Computed values

BLYP gives substitutional Pb on the Sb site (Pb_Sb) in Cu₂LiSbSe₄ [I4̄2m] (site fraction 1/4) (remark: doubtful: it includes the strain energy of another functional's geometry) a substitution energy of -0.20 eV.

MACE-MPA-0 (machine-learned potential) gives substitutional Ga on the C site (Ga_C) in CN [Pnnm] (site fraction 1/32) a substitution energy of 1.45 eV.

r²SCAN+rVV10 predicts that substitutional Ga on the Pt site (Ga_Pt) (site 3 of 3) in AuPt₅ [P4/mmm] (site fraction 1/20) has a substitution energy of -1.84 eV.

r²SCAN+D3(BJ)-ATM predicts that substitutional Pd on the Mg site (Pd_Mg) in cubic MgO₂ (site fraction 1/16) has a substitution energy of 5.97 eV.

r²SCAN+D3(BJ)-ATM gives substitutional I on the S site (I_S) in orthorhombic S₂Si (site fraction 1/24) a substitution energy of 2.27 eV.

PBEsol predicts that substitutional Na on the Ta site (Na_Ta) in M-type GdO₄Ta (site fraction 1/4) has a substitution energy of 12.50 eV.

WC gives substitutional W on the Sn site (W_Sn) in cubic BaO₃Sn [Pm3̄m] (site fraction 1/8) (remark: doubtful: it includes the strain energy of another functional's geometry) a substitution energy of -2.18 eV.

mBEEF predicts that Pb substituting for Si (site 2 of 3) in La2Pt3SnSi4 [C222] (1 in 12) (remark: doubtful: it includes the strain energy of another functional's geometry) has a substitution energy of 1.98 eV.

r²SCAN+SOC gives substitutional Ga on the As site (Ga_As) in ordered LaIr₂As₀.₅P₁.₅ [P4̄m2] (site fraction 1/4) (remark: doubtful: it includes the strain energy of another functional's geometry) a substitution energy of 0.13 eV.

MS-PBEl predicts that substitutional N on the S site (N_S) (site 7 of 7) in MgS₇Zn₆ [R3m] (site fraction 1/21) (remark: doubtful: it includes the strain energy of another functional's geometry) has a substitution energy of 3.32 eV.

r2SCAN predicts that substitutional Fe on the vanadium site (Fe_V) in tavorite FO₄PV (site fraction 1/4) (remark: doubtful: it includes the strain energy of another functional's geometry) has a substitution energy of 3.68 eV.

HSE06 gives substitutional Cl on the S site (Cl_S) (site 2 of 2) in AgAlS₂ [Pna2₁] (site fraction 1/16) (remark: doubtful: it includes the strain energy of another functional's geometry) a substitution energy of 2.16 eV.

r²SCAN+D4 gives substitutional Cs on the Ba site (Cs_Ba) (12-fold site) in Ba₂InSr [P4mm] (site fraction 1/16) a substitution energy of 0.46 eV.

BLYP predicts that substitutional Ga on the Co site (Ga_Co) in CdCo₂F₆ [P3̄1m] (site fraction 1/6) (remark: doubtful: it includes the strain energy of another functional's geometry) has a substitution energy of -1.02 eV.

r2SCAN predicts that substitutional Pt on the Ru site (Pt_Ru) in CoRuTaZn [F4̄3m] (site fraction 1/8) has a substitution energy of 0.05 eV.

r²SCAN-L predicts that Fe substituting for Ni in SrNiGe3 [I4mm] (1 in 5) (remark: doubtful: it includes the strain energy of another functional's geometry) has a substitution energy of 0.95 eV.

PBEsol gives substitutional Se on the S site (Se_S) in zinc-blende CdS [F4̄3m] (site fraction 1/16) a substitution energy of 0.15 eV.

PET-OMat-S (machine-learned potential) gives Re substituting for Sn in stannite Cu2HgSnSe4 (1 in 4) a substitution energy of 2.25 eV.

PBEsol gives substitutional Al on the Pt site (Al_Pt) (next to 6 Pt and 6 Rh) in Pt₇Rh₅ [C2/m] (site fraction 1/21) a substitution energy of -2.52 eV.

PET-OMAD-S (machine-learned potential) predicts that substitutional Ge on the Al site (Ge_Al) in Al₂Y₃Zn₉ [C2/m] (site fraction 1/4) has a substitution energy of -0.01 eV.

LDA predicts that substitutional Ge on the Ga site (Ge_Ga) (site 3 of 4) in ordered GaP₀.₅As₀.₅ [P1] (in-plane biaxial strain of +2%, (010) orientation (pseudocubic {110}), 1-in-16 substitution) (remark: doubtful: it includes the strain energy of another functional's geometry) has a substitution energy of 1.38 eV.

LDA gives substitutional Ir on the Si site (Ir_Si) (4-fold site) in BaO₉Si₄ [P6̄c2] (site fraction 1/8) (remark: doubtful: it includes the strain energy of another functional's geometry) a substitution energy of 9.14 eV.

PET-OMat-S (machine-learned potential) predicts that Pb substituting for Y in Y2AsSb [R-3m] (1 in 14) has a substitution energy of 3.34 eV.

PET-OMAD-S (machine-learned potential) gives substitutional Re on the Si site (Re_Si) (site 2 of 2) in Pd₂Si [P31m] (site fraction 1/9) a substitution energy of 3.83 eV.